Calculated properties

Calculations on orthorhombic PdO2 (palladium(IV) oxide) (space group No. 64) with r²SCAN+rVV10 yield an electron effective mass m* of 0.87 mₑ.